orthorhombic TeSeO4 (space group Pmmn, no. 59) by HSE06+D3(BJ) → calculated band gap 3.36 eV
tetragonal Mg2Y3 (space group P4/mmm, no. 123), at 3 GPa by PET-MAD-S 1.6 (machine-learned potential) → volume 27.1 Å³ per atom
trigonal HfSiC2 (space group P3m1, no. 156) by DFT-r2SCAN (remark: doubtful) → electron effective mass 0.82 electron masses
trigonal Cu2GaAlO4 (space group P-3m1, no. 164), +1.6% (0001) biaxial strain by DFT-PBEsol → energy relative to the unstrained cell 3.500 meV/atom
Fe4IrCuGe2 (space group P-4m2) by MACE-MPA-0 (machine-learned potential) → volume 12.7 Å³ per atom
hexagonal Ca3PdGa3Ge2 (space group P-62m, no. 189), (0001) in-plane biaxial strain of +3%, no out-of-plane cell relaxation by DFT-r2SCAN → calculated band gap 0.00 eV
trigonal Pb5SnS3Te3 (space group P3m1, no. 156) by WC → volume 28.8 Å³ per atom
orthorhombic La3Pd2Ge2 (space group Immm, no. 71) by vdW-DF-cx → density of states within about 0.2 eV of the Fermi level 0.862 states/eV per atom